DFT results

monoclinic gallium sesquioxide, pair made of a vacant Ga site and a S-on-O substitution, charge 0, spin 1/2, on the Ga site with 4 O at a mean 1.84 Å and the O site with 3 Ga at a mean 1.87 Å, about C1 symmetry, nucleus: O with 1 S at 1.60 Å and 1 Ga at 2.02 Å, 1.6 Å from the atom with the most spin by HSE06 (remark: a lower, rearranged state exists) → isotropic hyperfine interaction with the oxygen-17 nucleus -21.8 MHz, ¹⁷O anisotropic hfi parameter (A∥ − a)/2 -21.2 MHz, ¹⁷O quadrupolar coupling constant C_Q -10.3 MHz, electric field gradient asymmetry parameter 0.36, Voronoi spin population of the atom 0.115 electrons, site-projected net spin of s character (PAW sphere) 0.003 electrons
beta-trisilicon tetranitride, pair made of a vacant N site and a Hf-on-Si substitution, most stable geometry for each charge state by r2SCAN (remark: the supercell may bias an open shell's anisotropy; not checked against measurements) → formation energy sensitivity to equibiaxial tensile strain in the (001) plane for the defect with charge 0, ∂E_form/∂ε -167 meV/%, dE_f/dε for uniaxial stress ∥ [100] (ε > 0 in tension, q = 0, min. over orientations) -60 meV/%, maximum ∂E_form/∂ε over orientations, uniaxial tension along [100] with lateral relaxation, charge state 0 -32 meV/%
SnO2(110) (rutile, initially clean) + 1.6 HBr(ads) per nm², 1.29 nm² surface cell by r2SCAN+rVV10 (remark: sensitive to the slab's thickness) → pre-modification mean Bader charge of surface Sn that becomes bonded to 1 added Br 2.53 e, ⟨q_Bader⟩ after modification, surface Sn coordinated by 1 added Br 2.47 e, avg. Sn-O back bond length, surface before modification, intact bonds, surface Sn with 1 added Br 2.035 Å, post-modification average Sn–O back-bond distance (unbroken bonds) at surface Sn sites with 1 added Br 2.086 Å
bare monoclinic ZrO2(-111), recoil ejection of Zr from the surface, kick along the outward normal to the Zr atom, which has 6 Zr-O bonds to the surface and lies 0.90 Å below the highest atom, 1.33 nm² cell at 0 K, one trajectory after a recoil of 18.23 eV, the departing fragment being the kicked atoms with any ligands that hung on them, less any that have broken away by r2SCAN molecular dynamics → retarding force on the leaving fragment at 8.68 fs 5.58 eV/Å, retarding force on the leaving fragment at 18.25 fs 6.32 eV/Å, retarding force on the leaving fragment at 27.19 fs 7.00 eV/Å, retarding force on the leaving fragment at 39.89 fs 6.77 eV/Å, retarding force on the leaving fragment at 55.11 fs 6.33 eV/Å, retarding force on the leaving fragment at 77.9 fs -3.38 eV/Å
monoclinic HfO2 in P21/c, Mg on Hf's site next to Nb on Hf's site, charge 0, spin 1/2, about C1 symmetry, nucleus: O with 2 Hf at 2.00 to 2.01 Å and 1 Mg at 2.11 Å, 2.72 Å from the atom with the most spin by HSE06 (remark: this charge is never the stable one) → smallest-magnitude principal value of the ¹⁷O hyperfine tensor -0.06 MHz, ¹⁷O principal hyperfine coupling constant (middle by magnitude) 0.13 MHz, principal component of A(¹⁷O) with the largest absolute value -20.0 MHz, core-polarization contribution to the ¹⁷O isotropic hyperfine coupling constant 5.42 MHz
polar orthorhombic Hf0.5Zr0.5O2 (space group Pca2_1) with 6.25% of the cations replaced by Sc and 6.25% by P, cell and ions relaxed to zero stress, single Hf14Zr14Sc2P2O64 SQS cell by r2SCAN+rVV10 → V/N_cation 33.34 Å^3, d_polar, anion average, referenced to fluorite sites 0.245 Å
zincite (zinc monoxide), Sb-on-Zn substitution, total magnetic moment 0 μB for q = +3 and 1 μB for q = +2, metastable configuration at q = +2 by HSE06 (remark: one charge is never the lowest (negative U); from an extrapolated curve; such values missed their lab check) → reorganisation energy λ for q = +2, starting at the q = +3 equilibrium geometry 0.67 eV, Huang–Rhys factor in charge state +2, starting from the geometry of charge state +3 15
Ga at an Ti site in a-Ti47N33O20, site average by r2SCAN (remark: a learned potential made the glass) → Q_B(Ga) 1.17 e, Bader region volume of the Ga atom 10.3 Å^3, m_Ga 0 μB, distance between Ga and the closest atom 1.96 Å
F-terminated bixbyite In2O3(111) (3.4 F nm⁻²), ligand transfer F* + GaCl3 → Cl* + GaFCl2, which hands Cl to a top In atom (originally bonded to 3 O and 3 F), 1.78 nm² surface cell by r2SCAN+rVV10 (remark: not checked against measurements) → ΔE_rxn (separated reactants → separated products) -0.04 eV, reaction energy to the adsorbed products, referenced to the separated reactants, excluding desorption -2.39 eV, product desorption energy 2.35 eV
Ir(acac)(ads) + O(ads) → Ir(CH3C(O)CHC(CH2)O)(ads) + OH(ads) on Ir(100), acac: acetylacetonate by rev-vdW-DF2 → length of the breaking C-H bond in the transition state 1.38 Å, H-O separation at the saddle point for the nascent bond 1.20 Å, magnitude of the imaginary vibrational wavenumber at the saddle point, slab kept rigid 1121 1/cm, q_Bader(ads) at the TS -1.04 e, ΔZPE‡ (forward) -0.12 eV
SiBCN (amorphous, 8 at% H, model formula Si28B24N54C8H10), one NO molecule by r2SCAN+rVV10 (remark: not checked against measurements; the glass is a bond-switching model; the search can miss sites where the gas takes an electron or reacts; for the intact gas, which may also react with the glass; in some cells counted from a lower form of the glass, or a structure isn't fully relaxed, or another electronic state may be lower) → solution energy at the most stable site (relative to the free gas, negative if bound, median of 5 cells) -0.48 eV, ΔE_sol with ZPE (most stable site, relative to the free gas, < 0 if bound, median of 5 cells) -0.45 eV
non-crystalline In–Ga–Zn oxide with [In]:[Ga]:[Zn] = 1:1:2, In atom (bonded to 5 O; 2.72 Å from the defect) at interstitial H (charge -1; as a hydroxyl; nearest metals Zn at 2.5 Å, Zn at 2.6 Å, Zn at 2.6 Å, Zn at 2.6 Å and In at 2.7 Å) by r2SCAN (remark: not checked against measurements; a learned potential made the glass; it may ionize in a larger cell; metals trap two of the electrons, and in HSE06 such forms are almost never as stable as charge +1; includes a lasting rearrangement of the glass; without the cell's charged background, about 0.2 eV higher per unit of positive charge; with the core hole its sign may differ) → In 1s binding energy shift without final-state effects, relative to the In average in the defect-free film 0.07 eV, In 1s binding energy shift in the initial-state approximation, relative to the same atom without the defect -0.02 eV
transition state for the gas-phase protolysis reaction Ta(CH3)Cl2I2 + HI → TaCl2I3 + CH4, singlet reaction channel by ωB97X-D3(BJ) → breaking Ta–C bond length 2.23 Å, Mayer bond order of the breaking Ta–C bond 0.94, breaking H–I bond length 1.67 Å, Mayer bond order of the breaking H–I bond 0.76, distance between the Ta and I atoms of the bond being made 3.21 Å, Mayer bond order of the incipient Ta···I bond 0.38
4H-carborundum, pair made of an interstitial O atom and a Mg-on-Si substitution, 4H polytype, charge -1, Cs symmetry, local vibrational mode: the 2nd highest of 2, mostly of atoms other than the defect's O by RPBE at r2SCAN's lattice → harmonic vibrational frequency 1001 1/cm
am-InGaZnO4, Ga atom (with a share of the trapped electrons; neighbours O at 1.84, 1.91 and 1.91 Å; nearest metal In at 2.64 Å; 1.71 Å from the defect) at an O vacancy with one H 2.2 Å away (charge -1; as H on metal; the missing O was bonded to 1 In, 1 Ga and 1 Zn; the metals nearest to the vacant site are In at 1.6 Å, Ga at 1.7 Å, Zn at 2.5 Å, Zn at 2.7 Å and Ga at 3.7 Å) by r2SCAN (remark: not checked against measurements; a learned potential made the glass; metals trap two of the electrons, and in HSE06 such forms are almost never as stable as charge +1; without the cell's charged background, about 0.2 eV higher per unit of positive charge; with the core hole its sign may differ) → Ga 1s binding energy shift without final-state effects, relative to the Ga average in the defect-free film 0.35 eV, Ga 1s binding energy shift in the initial-state approximation, relative to the same atom without the defect 0.27 eV
shorted capacitor of polar (Pca21) Hf0.5Zr0.5O2 (001) on Ti-ended TiN(111) and under Ir(111), 8 cation planes thick, ordered alloy, rock-salt TiN and fcc Ir strained to fit the film, abrupt single-domain model, polarization counted from cubic fluorite, polarized away from the top interface by TASK on r2SCAN+rVV10 geometries (remark: not checked against measurements; the top electrode is strained by up to 6.9%; the film became distorted at an interface) → internal electric field along the film normal (positive along the polarization) -10.3 MV/cm
MoN in Pnma, Ge migration by the vacancy mechanism, on Mo's site, paired with a vacancy of Mo, axes b < c < a by RPBE on r2SCAN geometries (remark: not checked against measurements; the perfect host can distort, which makes this less sure; a structure wasn't relaxed in its final electronic state) → solute–vacancy binding energy (positive = attractive) 0.84 eV
Ta2AlC in P63/mmc, B trapped at a vacancy of C by r2SCAN+rVV10 on rescaled r2SCAN geometries (remark: not checked against measurements; the lowest interstitial has a host atom off its site, which may take a high barrier to reach; in the undisturbed crystal it would dissolve less, bind to vacancies more strongly and perhaps move faster) → log₁₀ c_v for 50% B trapping at 100 °C (c_v in vacancies per host atom) -40.9, log₁₀ c_v for 50% B trapping at 400 °C (c_v in vacancies per host atom) -22.6, log₁₀ c_v for 50% B trapping at 800 °C (c_v in vacancies per host atom) -14.1
iridium(IV) oxide (IrO2) in P42/mnm, Ca diffusing by the vacancy mechanism, occupying the Ir lattice site, associated with a missing Ir atom by optB86b-vdW on r2SCAN geometries (remark: not checked against measurements; a structure wasn't relaxed in its final electronic state) → solute–vacancy binding energy (positive = attractive) 0.08 eV
ScAl in Pm-3m, Bi diffusing by the vacancy mechanism, occupying the Al lattice site, associated with a missing Al atom by r2SCAN (remark: not checked against measurements) → solute–vacancy binding energy (positive = attractive) 0.44 eV
theta-aluminum(III) oxide, pair made of an interstitial H atom and an interstitial H atom, charge -1, spin 1/2, about C1 symmetry, nucleus: O with 1 H at 1.50 Å and 3 Al at 1.84 to 1.92 Å, 1.5 Å from the atom with the most spin by HSE06 (remark: this charge is never the stable one) → smallest-magnitude principal value of the ¹⁷O hyperfine tensor -98.8 MHz, ¹⁷O principal hyperfine coupling constant (middle by magnitude) -99.2 MHz, principal component of A(¹⁷O) with the largest absolute value -210 MHz, core-polarization contribution to the ¹⁷O isotropic hyperfine coupling constant 29.6 MHz
AlAs in F-43m, recoiling As atom, bonded to 4 Al, 144-atom cell at 0 K, kicked about 3° off [-1-1-1], 3° from pointing at a bonded neighbour, on a line that passes 0.1 Å from the Al atom 2.5 Å ahead, one trajectory after a recoil of 11.9 eV by RPBE on r2SCAN geometries (remark: not checked against measurements) → stored energy of the relaxed damage 4.70 eV
silyl-transfer reaction Zn(C2H5)2 + Si2Cl6 → Zn(SiCl3)(C2H5) + SiCl3CH2CH3 in the gas phase by ωB97X-D3(BJ) → distance between the Zn and C atoms of the reacting bond in the first reactant 1.96 Å, MBO(Zn–C) for the reacting bond in the first reactant 0.97, Hirshfeld atomic charge on zinc in reactant 1 0.48 e, reactive silicon–silicon bond length in the second reactant 2.31 Å, Mayer bond index of the reacting Si–Si bond of the second reactant 0.90, q_Hirshfeld(Si) at the reaction site in reactant 2 0.24 e
chlorine-on-oxygen substitutional defect in amorphous indium-gallium-zinc oxide (In:Ga:Zn molar ratio of 2:1:1), site average by DD-PBE0 (remark: a learned potential made the glass; not checked against measurements; a lower hop is often missed; one hop doesn't show how mobile it is) → lowest Cl hopping barrier, q = +1 1.75 eV